First-principles data

1. Zn diffusion in fcc Rh along the Σ3 (112) symmetric tilt grain boundary with tilt axis [1-10]: r2SCAN (remark: this method missed its lab check; may depend on the cell's width) Em of the Zn interstitial/interstitialcy along [11-1] 1.28 eV